DFT results

cubic KZnF3, +2% uniaxial strain parallel to [001] | PBE+D3 | me* 0.75 m_e
Ga5AlN6 (Cm, No. 8), (001) plane strained biaxially by +1.5% | DFT (PBE) | me* 0.17 m_e
FeGa3 (P4_2/mnm, No. 136), same cell size and shape as OsGa3 | vdW-DF-cx (remark: doubtful) | me* 1.60 m_e
SnSi7C8 (R3m), +3% biaxial strain in the (0001) plane, other dimensions held | DFT (PBE) | me* 0.42 m_e
tetragonal SiS2 | rev-vdW-DF2 | me* 0.45 m_e
ordered Hf0.5Ti0.5O2 (Pmmn, No. 59), under 4 GPa | optB88-vdW | me* 0.96 m_e
Ba2ScTaS6 (R-3) | DFT (PBE) (remark: doubtful) | me* 0.32 m_e
KO3Br (R3m) | DFT (PBE) | me* 0.86 m_e
ordered CaW0.5Mo0.5O4 (C2, No. 5), -1.2% uniaxial strain parallel to [010] | DFT (PBE) (remark: doubtful) | me* 4.69 m_e
HfZrSi2O8 (Cmm2) | DFT (PBE) | me* 1.99 m_e
ordered Mg0.5Zn0.5Si0.5Ge0.5O3 (R3, No. 146), (0001) plane strained biaxially by +1.5% | r2SCAN meta-GGA | me* 0.33 m_e
GaAl2BAs4 (Cm, No. 8), +0.8% uniaxial strain parallel to [100] | r2SCAN meta-GGA | me* 0.20 m_e
ZnSnO2 (P4mm, No. 99) | rev-vdW-DF2 | me* 0.34 m_e
ScYAlN3 (P3m1, No. 156) | DFT-LDA (remark: doubtful: the gap is so narrow that the bands may be inverted) | me* 0.28 m_e
rhombohedral perovskite LaAlO3 | DFT (PBE) | me* 0.91 m_e
Sr4ScNbS8 (C2/m, No. 12) | DFT (PBE) (remark: doubtful: the gap is so narrow that the bands may be inverted) | me* 0.28 m_e
WO2 (P6_3/mmc, No. 194) | DFT-LDA | me* 0.57 m_e
SnZnS2 (Cm, No. 8) | DFT-LDA | me* 0.25 m_e
ordered Mg0.25Zn0.75O (Pm, No. 6), shear strain of +3% between the [100] and [001] directions | PBE+D3 | me* 0.21 m_e
CdInAlO4 (R3m) | PBEsol+D3 (remark: doubtful: the differences between the cells may be largely numerical noise or rounding) | me* 0.21 m_e
Zr3Ge3N8 (C2), +0.5% biaxial strain in the (100) plane | r2SCAN meta-GGA | me* 0.69 m_e
NaLaZr2O6 (Pmma, No. 51), (010) plane strained biaxially by +2.4% | r2SCAN meta-GGA | me* 0.79 m_e
Sn3S5Se (P3m1, No. 156) | optB88-vdW | me* 0.36 m_e
Li2TaNbO6 (R-3), +1% uniaxial strain along [11-20] | r2SCAN meta-GGA (remark: doubtful) | me* 0.63 m_e